Simulation summary

[HSE06] antiperovskite Gd3AlC, -1.2% biaxial strain in the (001) plane (remark: without LO-TO splitting): highest optical phonon frequency at Γ = 284 cm^-1
[BEEF-vdW] Al3Ni2 in Immm, no. 71: formation enthalpy = -0.4 eV per atom [lab value: Al3Ni2 (P-3m1): formation enthalpy = -67.5 kcal/mol (298 K)]
[rVV10] Pb2Sn3HgTe6 in Cm, no. 8 (remark: doubtful: it includes the strain energy of another functional's geometry): formation enthalpy = -0.3 eV per atom
[r2SCAN] Lu4C3 in I-43d, no. 220, on the lattice of Sc4C3 (remark: doubtful: the gap is so narrow that the bands may be crossed or inverted): calculated lowest direct bandgap = 0.118 eV
[vdW-DF2] SrAlSiN3 in P2_1, no. 4: average volume per atom = 13 Å³ per atom
[r2SCAN] Sr2BiI in R-3m, no. 166, on the lattice of Ca2BiI: mean NN distance = 3.250 Å, average nearest-neighbor distance at the 6-coordinate Sr site = 3.306 Å
[PBEsol] InGa3Al2N6 in P3m1, no. 156: conduction-band effective mass = 0.20 m₀
[PBEsol] MgLaCu2 in Fm-3m, no. 225, +2.4% biaxial strain in the (111) plane: average volume per atom = 20 Å³ per atom
[r2SCAN] Pt3Pd2Cu in P-3m1, no. 164: D_calc = 16.34 g/cm^3, mean NN distance = 2.684 Å, a = 2.744 Å, c = 13.43 Å, average nearest-neighbor distance at the 12-coordinate Pd site = 2.773 Å
[optB88-vdW] K3NaSe2 in P-4m2 (remark: doubtful): hole effective mass (harmonic mean over directions) = 3.073 m₀
[TPSS] ScAgSe2 in P3m1, on the lattice of ScAgS2: calculated VBM–CBM gap = 0.9 eV
[MS-B86bl] W2IrCu in I4/mmm, no. 139: formation enthalpy = 0.1 eV per atom
[r2SCAN] GeC in R-3m, -1% biaxial strain in the (0001) plane: average volume per atom = 12 Å³ per atom
[HSE06] Ga6N2P3As in P3m1, no. 156, +3% biaxial strain in the (0001) plane: DOS within ~0.4 eV of EF = 0.032 states/eV per atom, E_strain = 19.66 meV per atom, avg. in-plane stress (+ = tension) = 5.690 GPa
[r2SCAN+rVV10] SnPb2SiO8 in Immm, on the lattice of SnGe2SiO8: calculated lowest direct bandgap = 2.575 eV
[r2SCAN] GeSiO4 in Cmmm: formation enthalpy = -2.4 eV per atom
[r2SCAN] MgLaAg2Cu2 in P-3m1: formation enthalpy = -0.1 eV per atom
[PBEsol+SOC] CrPb3SeTe3 in R3m, no. 160: magnetization M = 0.5 μB per atom
[HSE06] Rb2AgAsF6 in Fm-3m, no. 225, on the lattice of Rb2NaAsF6: calculated VBM–CBM gap = 3.6 eV
[r2SCAN+D3(BJ)] Hf2VW in Fm-3m, no. 225, on the lattice of Nb2VW: magnetization M = 0.7 μB per atom
[HSE06] La4S2TeSeH4 in C2/m: B0 = 75 GPa
[PET-MAD-S 1.6 (machine-learned potential)] Ga2AlNSb2 in Imm2, no. 44: formation enthalpy = -0.2 eV per atom
[PBEsol+DMFT] Ni3In in P63/mmc: max. long-lived d moment (PM state) = 0.177 μ_B, instantaneous d-shell moment (maximum over sites) = 1.002 μ_B, QP mass enhancement = 1.855
[PBEsol] LuMoO4Br in P-1, no. 2, +1.6% uniaxial strain along [001] (remark: without LO-TO splitting): highest optical phonon frequency at Γ = 942 cm^-1
[HISS] ordered Rb0.6Na0.4I in Immm, no. 71: Debye temperature (elastic) = 121.5 K
[PET-OMAD-S (machine-learned potential)] InAlBSb3 in Cm: B0 = 58 GPa
[PBEsol] HfTiOS in P63mc (remark: without LO-TO splitting): highest optical phonon frequency at Γ = 414 cm^-1
[LDA] NbN in Pm-3m, no. 221 (remark: without LO-TO splitting): highest optical phonon frequency at Γ = 541 cm^-1
[HSE06] MoZn2Al in P4/mmm, no. 123: average volume per atom = 14 Å³ per atom
[SevenNet-0 (machine-learned potential)] ordered ZnPbSe0.5S1.5 in Pm, no. 6: average volume per atom = 25 Å³ per atom
[DD-RSH-CAM] K2RbYI6 in R3, no. 146: calculated lowest direct bandgap = 6.338 eV
[PET-OMAD-S (machine-learned potential)] SrPd2Sn2 in I4/mmm (remark: without LO-TO splitting): highest optical phonon frequency at Γ = 185 cm^-1